Calculated properties

We ran r²SCAN on Ti$_{2}$CrAg (#123) and found that its net magnetic moment is 0.24 μB per atom.
We ran r²SCAN on In$_{2}$NpO$_{6}$ (#136) and found that its net magnetic moment is 0.00 μB per atom.
When Eu$_{2}$Ir$_{2}$O$_{7}$ (#227) is calculated with r²SCAN, the net magnetic moment is 1.17 μB per atom.
When NiPd$_{5}$Al$_{2}$ (#55) is calculated with r²SCAN, the net magnetic moment is 0.15 μB per atom.
When CsTlMoCl$_{6}$ (#149) is calculated with r2SCAN+U+rVV10, the net magnetic moment is 0.00 μB per atom.
When AgMn$_{5}$Cl$_{12}$ (#12) is calculated with r2SCAN+U+rVV10, the net magnetic moment is 0.00 μB per atom.
We ran r2SCAN+rVV10 on K$_{2}$Ag$_{2}$PaSe$_{4}$ (#12) and found that its net magnetic moment is 0.00 μB per atom.
We ran r²SCAN on Ba$_{6}$MgAu$_{2}$ (#71) and found that its net magnetic moment is 0.05 μB per atom.
We ran r²SCAN on Ta$_{5}$Nb$_{4}$Fe (#123) and found that its net magnetic moment is 0.00 μB per atom.
We ran r²SCAN on americium(III) arsenate (#88) and found that its net magnetic moment is 0.00 μB per atom.
We ran r²SCAN on LiTcF6 (Fm-3m) and found that its net magnetic moment is 0.25 μB per atom.
We ran r²SCAN on LaGd2Mg3Ir2Pt (Amm2) and found that its net magnetic moment is 0.00 μB per atom.